Simulation summary

Y2Ru2Ga3 (space group C2/m) by r2SCAN meta-GGA -> ΔH$_{f}$ -0.62 eV per atom
tetragonal W$_{2}$Pt$_{3}$ (space group I4/mmm) by DFT (PBEsol) -> atomic volume 15.1 Å³/atom
rhombohedral Li$_{3}$TaSSe$_{3}$ (space group R3m) by HSE06 hybrid DFT -> calculated lowest direct bandgap 3.998 eV
tetragonal Sc$_{2}$OsNi (space group P4/mmm) by DFT (PBEsol) -> mean carrier speed at the Fermi energy 4.676 10⁵ m/s, polycrystalline shear modulus in the Voigt-Reuss-Hill approximation 69.32 GPa, Young's modulus E in the Hill approximation 179.3 GPa, second-order elastic constant C$_{11}$ 258.3 GPa, second-order elastic constant C$_{12}$ 95.25 GPa, second-order elastic constant C$_{13}$ 89.71 GPa
rhombohedral Nb$_{4}$GaC$_{2}$ (space group R$\bar{3}$m), +2% [11$\bar{2}$0] uniaxial strain, lateral dimensions fixed by r2SCAN meta-GGA -> calculated electronic band gap 0.00 eV
trigonal Zr$_{3}$TiC$_{2}$Ge$_{2}$ (space group P3m1) by PET-MAD-S 1.6 (machine-learned potential) -> lowest optical-branch frequency at the BZ center (negative for an imaginary mode) 87.85 1/cm
orthorhombic La$_{2}$TaN$_{3}$O (space group Immm) by HISS (remark: without LO-TO splitting) -> highest Γ-point phonon frequency 677 1/cm
rhombohedral WMoO$_{6}$ (space group R3m), biaxially strained by -1.5% in the (0001) plane, cell otherwise fixed by HSE06 hybrid DFT (remark: doubtful) -> hole conductivity effective mass (directional harmonic mean) 1.552 m_e
trigonal NiCu (space group P3m1), at 2 GPa by EAM (force field) -> atomic volume 11.3 Å³/atom
HfCu2Zn (space group P4/mmm), on the lattice of TiCu2Zn by DFT (PBEsol) -> compression modulus 191 GPa
trigonal Ca$_{2}$SbI (space group P3m1), in the unit cell of Ca$_{2}$BiI by GW (G0W0@PBE) -> calculated electronic band gap 2.73 eV
C4H9AsO4S (space group Pc) by HSE06+D3 -> average of the 4 shortest interatomic distances from the As site 1.499 Å